{"compound": "Ca2Zn3", "space_group": "Immm", "system": "Zn-site Al (Al_Zn) (site 1 of 2), 16.7% Al doping", "method": "DFT-HSE06", "DOS within ~0.4 eV of EF [states/eV per atom]": 0.396}
{"compound": "YIr2Si2", "space_group": "Cmme", "system": "Y-site Hf (Hf_Y), substitution level 1/6", "method": "DFT-r2SCAN", "unit-cell parameter a [angstrom]": 5.793, "cell parameter along the b axis [angstrom]": 5.796, "c-axis length [angstrom]": 9.791, "mean dopant-site bond length (CN = 16) [angstrom]": 3.137, "atomic volume change ΔΩ/Ω0 [%]": -1.048}
{"compound": "Y5PdCu4", "space_group": "P4/mmm", "system": "(110) surface, 9.7 Å film", "method": "DFT-HSE06", "DOS within ~0.2 eV of EF [states/eV per atom]": 0.659}
{"compound": "ScIn3S6", "space_group": "R3", "system": "S-site Sb (Sb_S) (site 2 of 2), substitution level 1/18", "method": "DFT-HSE06", "computed widest band gap in the vicinity of the Fermi level [eV]": 0.705, "computed HOMO-LUMO gap [eV]": 0.000}
{"compound": "hR24-WB3", "system": "B-site Al (Al_B), substitution level 1/24", "method": "DFT-HSE06", "remark": "doubtful: it includes the strain energy of another functional's geometry", "energy of substitution [eV]": 3.95}
{"compound": "SnSi5Ge6", "space_group": "P2", "system": "neutral Sn-on-Ge antisite (next to 4 Si), 24-atom cell", "method": "GW (G₀W₀@r2SCAN)", "computed widest band gap in the vicinity of the Fermi level [eV]": 0.851, "computed HOMO-LUMO gap [eV]": 0.851}
{"compound": "TiSn3S7Te", "space_group": "P3m1", "system": "Se substituting for S (site 2 of 7), 1 in 21", "method": "rVV10", "DOS within ~0.4 eV of EF [states/eV per atom]": 0.390}
{"compound": "Ca2H3Br", "space_group": "P-3m1", "system": "(10-10)-oriented surface, 10.0-Å-thick slab", "method": "MGGAC", "conduction band minimum below the vacuum level [eV]": 0.78}